DFT results

NEVPT2 predicts that ZnGe(BO3)2 (space group R-3) has a d–d excitation energy to the ³T_2(F) state of nickel(II) of 0.94 eV, a position of the ³A_2(³F) → ³T_1(³F) band of Ni²⁺ of 1.60 eV and a Ni²⁺ ³T_1(P) band position of 3.24 eV.